DFT results

1. titanium molybdenum silicide (Ti$_{3}$MoSi$_{4}$) (Cmc2$_{1}$), Ge-for-Si substitution (Ge$_{Si}$) (site 3 of 3), 12.5% Ge: TPSS density of states within about 0.4 eV of the Fermi energy 0.586 states/eV per atom
2. rock-salt hafnium(III) nitride (Fm-3m), Gd-for-Hf substitution (Gd$_{Hf}$), 1 in 16: GGA-PBEsol density of states within about 0.4 eV of the Fermi energy 0.296 states/eV per atom, spin polarization near the Fermi level -2.69 %, total magnetic moment per cell 6.683 Bohr magnetons, maximum atom-resolved spin moment 6.671 Bohr magnetons
3. MgSc2Hf (R-3m), neutral Sc-on-Hf antisite, 36-atom cell: r2SCAN+rVV10 density of states within about 0.4 eV of the Fermi energy 1.119 states/eV per atom
4. lanthanum palladium tin germanide (La$_{3}$PdSn$_{3}$Ge$_{2}$) (P31m), neutral antisite Pd on the Ge sublattice (Pd$_{Ge}$), 27-atom cell: optB88-vdW density of states within about 0.4 eV of the Fermi energy 0.532 states/eV per atom
5. intermetallic Mg$_{4}$Pt$_{2}$InAl (P-6m2): vdW-DF density of states within about 0.4 eV of the Fermi energy 0.290 states/eV per atom
6. intermetallic RhPtAl$_{2}$ (Cmmm), neutral missing Rh atom (v$_{Rh}$), 32-atom cell: r²SCAN density of states within about 0.4 eV of the Fermi energy 0.307 states/eV per atom
7. Y2Au2ZnHg2 (Cm): r2SCAN+SOC density of states within about 0.4 eV of the Fermi energy 0.489 states/eV per atom
8. Al4NPAs2 (Pmm2), O substituting for N, 1 in 4: HSE density of states within about 0.4 eV of the Fermi energy 0.076 states/eV per atom
9. zirconium titanium nitride (ZrTi$_{2}$N$_{3}$) (I4/mmm), neutral missing N atom (v$_{N}$) (next to 2 Ti and 4 Zr), 30-atom cell: vdW-DF2 density of states within about 0.4 eV of the Fermi energy 0.450 states/eV per atom
10. intermetallic Mg$_{3}$Au$_{12}$In (P4/mmm), Ga-for-Au substitution (Ga$_{Au}$) (site 4 of 5), 1 in 24: optB88-vdW density of states within about 0.4 eV of the Fermi energy 0.320 states/eV per atom
11. Ni6ZnAl8 (R-3), Cd substituting for Al (11-fold site), 1 in 16: GGA-PBEsol density of states within about 0.4 eV of the Fermi energy 0.353 states/eV per atom
12. La$_{2}$Cu$_{2}$GeSn (P-6m2), neutral antisite Ge on the Sn sublattice (Ge$_{Sn}$), 24-atom cell: HISS density of states within about 0.4 eV of the Fermi energy 0.224 states/eV per atom
13. CaCuO2 (P4/mmm), Sn substituting for Cu, 25% Sn: DFT-LDA density of states within about 0.4 eV of the Fermi energy 0.206 states/eV per atom
14. Mg3Y3CuZnAl (P-6), neutral Y vacancy, 27-atom cell: GGA-PBEsol density of states within about 0.4 eV of the Fermi energy 0.775 states/eV per atom
15. intermetallic MnPtNi$_{2}$ (I-4m2), Zn-for-Pt substitution (Zn$_{Pt}$), 1 in 8: GGA-PBEsol density of states within about 0.4 eV of the Fermi energy 1.158 states/eV per atom, total magnetic moment per cell 0.000 Bohr magnetons, maximum atom-resolved spin moment 3.114 Bohr magnetons
16. calcium iridium zinc germanide (Ca$_{2}$Ir$_{4}$ZnGe$_{3}$) (P-4m2), neutral missing Ca atom (v$_{Ca}$), 30-atom cell: r²SCAN density of states within about 0.4 eV of the Fermi energy 0.334 states/eV per atom
17. hafnium tantalum niobium sulfide (HfTaNb$_{2}$S$_{8}$), Se-for-S substitution (Se$_{S}$) (next to 2 Nb and 1 Ta) in a sheet, 1 in 24: HSE density of states within about 0.4 eV of the Fermi energy 0.290 states/eV per atom
18. intermetallic NiCu$_{3}$ (Pm-3m): r²SCAN density of states within about 0.4 eV of the Fermi energy 0.653 states/eV per atom
19. intermetallic PdAu$_{14}$In (Amm2): optPBE-vdW density of states within about 0.4 eV of the Fermi energy 0.288 states/eV per atom
20. intermetallic Ti$_{2}$WAl (P4/mmm), neutral antisite W on the Ti sublattice (W$_{Ti}$), 32-atom cell: GGA-PBEsol density of states within about 0.4 eV of the Fermi energy 0.640 states/eV per atom
21. intermetallic Ru$_{2}$NiAgAl$_{6}$ (Amm2), neutral antisite Ni on the Ru sublattice (Ni$_{Ru}$) (next to 9 Al, 1 Ni and 4 Ru), 30-atom cell: HSE density of states within about 0.4 eV of the Fermi energy 0.203 states/eV per atom
22. Sc2Ni2Pd2ZnCd (P-4m2): SG4 density of states within about 0.4 eV of the Fermi energy 0.626 states/eV per atom
23. barium tantalum oxide (Ba$_{3}$Ta$_{4}$O$_{12}$) (Im-3m), S-for-O substitution (S$_{O}$), 8.33% S: HSE density of states within about 0.4 eV of the Fermi energy 0.181 states/eV per atom
24. SrHgSn (Cmc21), neutral Sr vacancy, 24-atom cell: r²SCAN density of states within about 0.4 eV of the Fermi energy 0.296 states/eV per atom